DFT results

cubic intermetallic HfFe₅ [F4̄3m, no. 216] | r²SCAN | Hf spin moment magnitude (with SOC) 0.52 μB | total spin moment (SOC included) 11.99 μB per formula unit
monoclinic barium neptunium molybdenum oxide BaNpMoO₆ [C2, no. 5] | r²SCAN+U | Np spin moment magnitude (with SOC) 1.19 μB | Mo spin moment magnitude (with SOC) 0.95 μB | total spin moment (SOC included) 2.92 μB per formula unit
cubic CEu₂I₃LiN₂ [Fd3̄m, no. 227] | r²SCAN | Eu spin moment magnitude (with SOC) 6.77 μB | total spin moment (SOC included) 13.96 μB per formula unit
trigonal rubidium lead manganese bromide RbPbMn₂Br₈ [P3̄, no. 147] | r²SCAN+U+rVV10 | Mn spin moment magnitude (with SOC) 4.31 μB | total spin moment (SOC included) 9.02 μB per formula unit
orthorhombic intermetallic CrNi₅Pt₆ [Immm, no. 71] | r²SCAN | Cr spin moment magnitude (with SOC) 2.91 μB | Ni spin moment magnitude (with SOC) 0.89 μB | Pt spin moment magnitude (with SOC) 0.28 μB | total spin moment (SOC included) 2.74 μB per formula unit
hexagonal hafnium iron phosphide Hf₂FeP₂ [P6₃/mmc, no. 194] | r²SCAN | Fe spin moment magnitude (with SOC) 1.26 μB
monoclinic manganese iron telluride MnFe₃Te₄ [Cm, no. 8] | r²SCAN | Mn spin moment magnitude (with SOC) 3.87 μB | Fe spin moment magnitude (with SOC) 3.26 μB
trigonal cesium gallium uranium iodide CsGaUI₆ [P3̄1c, no. 163] | r²SCAN+U | U spin moment magnitude (with SOC) 1.95 μB
monoclinic sodium copper uranium sulfide NaCuUS₄ [P2₁/m, no. 11] | r²SCAN | U spin moment magnitude (with SOC) 1.34 μB
In2NpCl4F2 [C2/m] | r²SCAN+rVV10 | Np spin moment magnitude (with SOC) 2.41 μB | total spin moment (SOC included) 2.87 μB per formula unit
trigonal intermetallic W₃MoFe₈ [P3m1, no. 156] | r²SCAN | Mo spin moment magnitude (with SOC) 0.29 μB | Fe spin moment magnitude (with SOC) 2.65 μB | total spin moment (SOC included) 20.99 μB per formula unit
orthorhombic intermetallic ScFeIr [Imma, no. 74] | r²SCAN | Sc spin moment magnitude (with SOC) 0.28 μB | Fe spin moment magnitude (with SOC) 2.80 μB | Ir spin moment magnitude (with SOC) 0.33 μB | total spin moment (SOC included) 2.57 μB per formula unit
HgOs2F11 [C2/m] | r²SCAN | Hg spin moment magnitude (with SOC) 0.32 μB | Os spin moment magnitude (with SOC) 1.23 μB
CsLiPuBr6 [P-31c] | r²SCAN+U | Pu spin moment magnitude (with SOC) 3.83 μB | total spin moment (SOC included) 3.86 μB per formula unit
tetragonal intermetallic CoIrPd [I4mm, no. 107] | r²SCAN | Co spin moment magnitude (with SOC) 2.22 μB | Ir spin moment magnitude (with SOC) 0.71 μB | Pd spin moment magnitude (with SOC) 0.35 μB | total spin moment (SOC included) 3.19 μB per formula unit
tetragonal intermetallic MnFe₃Pt₁₂ [P4/mmm, no. 123] | r²SCAN | Mn spin moment magnitude (with SOC) 4.11 μB | Fe spin moment magnitude (with SOC) 3.59 μB | total spin moment (SOC included) 0.14 μB per formula unit
monoclinic potassium uranium plutonium sulfide K₂UPuS₄ [P2/m, no. 10] | r²SCAN+rVV10 | U spin moment magnitude (with SOC) 2.32 μB | Pu spin moment magnitude (with SOC) 4.67 μB | total spin moment (SOC included) 7.73 μB per formula unit
cubic ytterbium magnesium selenide Yb₂MgSe₄ [Fd3̄m, no. 227] | r²SCAN+rVV10 | Yb spin moment magnitude (with SOC) 0.59 μB
tetragonal CuEuFeO₅Ra [P4mm, no. 99] | r²SCAN+U | Eu spin moment magnitude (with SOC) 5.99 μB | Cu spin moment magnitude (with SOC) 0.50 μB | Fe spin moment magnitude (with SOC) 3.70 μB
rhombohedral potassium sodium manganese iodide K₃Na₃MnI₈ [R3̄m, no. 166] | r²SCAN+U+rVV10 | Mn spin moment magnitude (with SOC) 4.67 μB
KScPuBr6 [P-31c] | r²SCAN+rVV10 | Sc spin moment magnitude (with SOC) 0.28 μB | Pu spin moment magnitude (with SOC) 5.13 μB | total spin moment (SOC included) 5.86 μB per formula unit
monoclinic barium neptunium hafnium oxide Ba₂NpHfO₆ [C2/m, no. 12] | r²SCAN | Np spin moment magnitude (with SOC) 2.45 μB
W2MoMnB4 [Pmm2] | r²SCAN | Mn spin moment magnitude (with SOC) 2.50 μB | total spin moment (SOC included) 2.61 μB per formula unit
tetragonal lithium yttrium uranium fluoride Li₂YUF₈ [I4̄, no. 82] | r²SCAN+U | U spin moment magnitude (with SOC) 2.43 μB | total spin moment (SOC included) 2.90 μB per formula unit